PBEsol predicts that hexagonal YNi4B (P6/mmm) (under uniaxial strain of +1.5% in the [11-20] direction) has a mean transverse strain of -0.391 %.
PBEsol gives Tl2SbBi (P4/mmm) (-2% uniaxial strain along [001]) a mean transverse strain of 0.639 %.
PBEsol predicts that rhombohedral InGaAl2P4 (R3m) (under uniaxial strain of +1.5% in the [0001] direction) has a mean transverse strain of -0.322 %.
PBE predicts that α-cristobalite SiO2 (P41212) (-1.5% uniaxial strain along [001]) has a mean transverse strain of -0.120 %.